Simulation summary

r2SCAN+rVV10 with HSE06 band edges gives the I4<sub>1</sub>/amd ScPO<sub>4</sub>(100)/Pbam Ca<sub>2</sub>SnO<sub>4</sub>(010) interface a valence band offset ΔE<sub>v</sub> (positive if lower in Ca<sub>2</sub>SnO<sub>4</sub>) of -0.637 eV and a conduction band offset ΔE<sub>c</sub> (positive if lower in Ca<sub>2</sub>SnO<sub>4</sub>) of 1.60 eV. r2SCAN+rVV10 with HSE06 band edges predicts that the F-43m CdSe(110)/I4<sub>1</sub>/amd LuPO<sub>4</sub>(100) interface has a valence band offset ΔE<sub>v</sub> (positive if lower in LuPO<sub>4</sub>) of 2.81 eV and a conduction band offset ΔE<sub>c</sub> (positive if lower in LuPO<sub>4</sub>) of -4.09 eV.